Simulation summary

| compound | symmetry | case | functional | result |
|---|---|---|---|---|
| Ho5CuS4 | C2/m | - | r²SCAN | mass per unit volume 8.04 g cm⁻³; energy relative to the most stable decomposition products 18 meV atom⁻¹; Fermi-level density of states 0.41 per eV per atom |
| Ti8CN3 | C2/m | - | r²SCAN | mass per unit volume 4.82 g cm⁻³; energy relative to the most stable decomposition products 37 meV atom⁻¹; cohesive energy of the solid 6.20 eV per atom; Fermi-level density of states 0.61 per eV per atom |
| As5 Ba2 Ni6 | I4/mmm | - | r²SCAN | mass per unit volume 6.95 g cm⁻³; energy relative to the most stable decomposition products 37 meV atom⁻¹; cohesive energy of the solid 4.18 eV per atom; Fermi-level density of states 0.66 per eV per atom |
| Rb2Te2 | Pbam | - | r2SCAN+rVV10 | mass per unit volume 4.58 g cm⁻³; energy relative to the most stable decomposition products -26 meV atom⁻¹; cohesive energy of the solid 2.70 eV per atom |
| Cd1 Hg1 O2 | C2/m | - | r²SCAN | mass per unit volume 8.83 g cm⁻³; energy relative to the most stable decomposition products -17 meV atom⁻¹; cohesive energy of the solid 2.66 eV per atom |
| Ga1 Ni2 Ti2 | P4$_{2}$/mnm | - | r²SCAN | mass per unit volume 6.89 g cm⁻³; energy relative to the most stable decomposition products -7 meV atom⁻¹; cohesive energy of the solid 4.82 eV per atom; Fermi-level density of states 0.68 per eV per atom |
| Al2 Cu1 Li1 Te4 | I-4 | - | optB86b-vdW | mass per unit volume 4.62 g cm⁻³; energy relative to the most stable decomposition products 8 meV atom⁻¹ |
| Sc35IrSb18P18 | P3m1 | - | r²SCAN | mass per unit volume 4.78 g cm⁻³; energy relative to the most stable decomposition products 50 meV atom⁻¹; cohesive energy of the solid 4.88 eV per atom; Fermi-level density of states 0.25 per eV per atom |
| YMn4Al8 | I4/mmm | - | r²SCAN | mass per unit volume 4.33 g cm⁻³; energy relative to the most stable decomposition products -9 meV atom⁻¹; cohesive energy of the solid 3.89 eV per atom; Fermi-level density of states 0.30 per eV per atom |
| Ba8 Ga16 O41 Sr8 | P1 | spin-paired calculation | r²SCAN | mass per unit volume 5.30 g cm⁻³; cohesive energy of the solid 5.15 eV per atom |
| Ca2CoWO6 | P21/c | - | r2SCAN+U | mass per unit volume 5.97 g cm⁻³; energy relative to the most stable decomposition products -11 meV atom⁻¹ |
| Cd5 S1 Te4 | Imm2 | - | r2SCAN+rVV10 | mass per unit volume 5.66 g cm⁻³; energy relative to the most stable decomposition products 17 meV atom⁻¹; cohesive energy of the solid 2.53 eV per atom |
| As24 Cd16 Cr1 P8 Sn15 | P1 | - | r2SCAN+rVV10 | mass per unit volume 5.46 g cm⁻³; energy relative to the most stable decomposition products 28 meV atom⁻¹; cohesive energy of the solid 2.96 eV per atom; Fermi-level density of states 0.00 per eV per atom |
| B3 Ba3 In1 O9 | R-3 | - | r²SCAN | mass per unit volume 5.27 g cm⁻³; energy relative to the most stable decomposition products -32 meV atom⁻¹; cohesive energy of the solid 6.12 eV per atom |
| CdIn2GeN4 | I-42m | - | r²SCAN | mass per unit volume 6.83 g cm⁻³; energy relative to the most stable decomposition products 13 meV atom⁻¹; cohesive energy of the solid 3.70 eV per atom |
| Fe5Ga2Si | P4/mmm | - | r²SCAN | mass per unit volume 7.64 g cm⁻³; energy relative to the most stable decomposition products 135 meV atom⁻¹; cohesive energy of the solid 4.24 eV per atom; Fermi-level density of states 0.68 per eV per atom |